Computed values

With HSE06, we obtain for Mg5Po3Te2 (Cmc21) a computed band gap of 2.4 eV.